First-principles data

According to PBEsol on r²SCAN+rVV10 geometries, a free-standing (001) film of 6 cation layers cut from antipolar orthorhombic (Pbca) ZrO2 (indexed on a 10.1 × 5.3 × 5.1 Å cell, bare, doped with 2 La for Zr and 1 O vacancy per 53 Å² cell, dopants in the outermost cation layer) (remark: not checked against measurements) has a solution energy (taking up hexagonal La2O3 and giving off monoclinic ZrO2) of -0.744 eV per La and a change on doping in the vacuum-level step (face near the dopants minus far face) of -1.17 eV.